Calculated properties

polar orthorhombic (Pca21) ZrO2 with Ca on 6.25% of the cation sites and compensating vacancies on 3.12% of the O sites, (001) film at 0% biaxial strain, one quasi-random Zr30Ca2O62 cell, single domain, axis 1 the long one and 3 along the polarization as counted from fluorite by GGA-PBEsol (remark: not checked against measurements; the polar phase is strongly distorted) => piezoelectric constant e33 0.17 C/m², piezoelectric constant e31 0.69 C/m², piezoelectric constant e32 -0.85 C/m², piezoelectric constant e15 0.14 C/m², piezoelectric constant e24 0.82 C/m²
HfO2 in the polar orthorhombic Pca2_1 structure with La replacing 3.12% and Y replacing 3.12% of the cations, charge-balanced by vacancies on 1.56% of the O sites, stress-free, one quasi-random Hf30LaYO63 cell, single domain, axis 1 the long one and 3 along the polarization as counted from fluorite by LDA (remark: not checked against measurements) => piezoelectric constant e33 -1.56 C/m², piezoelectric constant e31 -1.14 C/m², piezoelectric constant e32 -1.49 C/m², piezoelectric constant e15 -0.13 C/m², piezoelectric constant e24 0.65 C/m²
polar orthorhombic (Pca21) ZrO2 with Sr on 6.25% of the cation sites and W on 6.25% of the cation sites, stress-free, one quasi-random Zr28Sr2W2O64 cell, single domain, axis 1 the long one and 3 along the polarization as counted from fluorite by GGA-PBEsol (remark: not checked against measurements) => piezoelectric constant e33 -1.84 C/m², piezoelectric constant e31 -2.09 C/m², piezoelectric constant e32 -1.83 C/m², piezoelectric constant e15 -0.27 C/m², piezoelectric constant e24 0.82 C/m²
polar orthorhombic (Pca21) Hf0.5Zr0.5O2 with La on 6.25% of the cation sites, Y on 6.25% of the cation sites and compensating vacancies on 3.12% of the O sites, stress-free, one quasi-random Hf14Zr14La2Y2O62 cell, single domain, axis 1 the long one and 3 along the polarization as counted from fluorite by r²SCAN (remark: not checked against measurements) => piezoelectric constant e33 -0.81 C/m², piezoelectric constant e31 -0.73 C/m², piezoelectric constant e32 -1.00 C/m², piezoelectric constant e15 0.07 C/m², piezoelectric constant e24 0.68 C/m²
Hf0.5Zr0.5O2:Ti (Pca2₁, Ti on 12.5% of cation sites), (001) film at -2% biaxial strain, one quasi-random Hf14Zr14Ti4O64 cell, single domain, axis 1 the long one and 3 along the polarization as counted from fluorite by GGA-PBEsol (remark: not checked against measurements) => piezoelectric constant e33 -0.78 C/m², piezoelectric constant e31 -1.32 C/m², piezoelectric constant e32 -1.91 C/m², piezoelectric constant e15 -0.17 C/m², piezoelectric constant e24 0.99 C/m²
polar orthorhombic (Pca21) ZrO2 with V on 3.12% of the cation sites and N on 1.56% of the anion sites, stress-free, one quasi-random Zr31VO63N cell, single domain, axis 1 the long one and 3 along the polarization as counted from fluorite by HSE (remark: not checked against measurements; functionals disagree widely) => piezoelectric constant e33 -1.43 C/m²
polar orthorhombic (Pca21) ZrO2 with Nd on 6.25% of the cation sites and compensating vacancies on 1.56% of the O sites, (001) film at 0% biaxial strain, one quasi-random Zr30Nd2O63 cell, single domain, axis 1 the long one and 3 along the polarization as counted from fluorite by GGA-PBEsol (remark: not checked against measurements) => piezoelectric constant e33 -1.59 C/m², piezoelectric constant e31 -1.36 C/m², piezoelectric constant e32 -1.76 C/m², piezoelectric constant e15 -0.24 C/m², piezoelectric constant e24 0.75 C/m²